DFT results

According to optB86b-vdW, rhombohedral CsDyS2 (R-3m, rhombohedral) has a volumetric mass density of 5.26 g cm⁻³ and an energy relative to competing phases of -144 meV/atom.

At the the study of a defect (r2SCAN, against HSE06's band edges, with one trapped carrier's self-interaction removed) level, phosphorus replacing sulfur (P_{S}) in CuAl5S8 thiospinel shows a mid-gap defect formation energy in the most favourable chemical-potential limit of 0.82 eV.